bare (110)-oriented tungsten surface, surface W atom (bonded to H and 10 W, and to C of the adsorbate; level with the adsorbate-free surface's top heavy atom) beside intact adsorbed acetylacetone (enol), adsorbed at a surface density of 0.88 × 10¹⁴ per cm²
functional: r2SCAN+rVV10
W–H bond length: 2.10 Å
shortest W–W bond length: 2.70 Å
longest W-W bond distance: 3.17 Å
W–C bond length to the adsorbate: 2.71 Å